| crystal | system | functional | remark | segregation energy from the film's middle (negative if favorable) [eV per Si] |
|---|---|---|---|---|
| slab model of the monoclinic ZrO$_2$ ($\bar{1}$11) surface (P21/c, free-standing, 6 cation layers) | with 2 H2O taken up on each face, doped with 1 Si for Zr per 44 Å² cell, dopants in the second cation layer | PBEsol on r²SCAN+rVV10 geometries | the same calculation in r2SCAN+rVV10 missed its lab check | -0.478 |
| free-standing (101) slab of tetragonal (P42/nmc) Hf$_{0.5}$Zr$_{0.5}$O$_2$ with 6 cation layers | indexed on a 3.6 × 3.6 × 5.2 Å cell, Hf and Zr in alternate planes, with 2 H2O taken up on each face, doped with 1 Si for Hf per 45 Å² cell, dopants in the outermost cation layer at the face with the higher vacuum level before doping | PBEsol on r²SCAN+rVV10 geometries | the same calculation in r2SCAN+rVV10 missed its lab check | -0.388 |